Simulation summary

* radium beryllium oxide RaBeO₂ (space group Cmce): DFT (r2SCAN) CBM effective mass 0.39 m₀